Computed values

* Ru (0001), bare, reaction CHO2* + H2O → HCOOH + OH* at a full inhibitor layer of HCOOH (bound by HCOOH → CHO2* + ½ H2; 7.6 per nm²), in-plane cell area 1.57 nm²: optB88-vdW//r2SCAN+rVV10 (remark: r2SCAN+rVV10 missed its lab check on layers' densities and losses; other bonds change too) reaction energy (from the separated reactants to the adsorbed products) -0.15 eV, reaction energy (from the separated reactants to the separated products) 0.75 eV, desorption energy of the gaseous product 0.90 eV
* dissociation of adsorbed MoOF into adsorbed MoO and F on Mo(321): optB88-vdW//rev-vdW-DF2 (remark: this method puts whole depositions too far uphill) reaction energy (each species adsorbed separately) -0.49 eV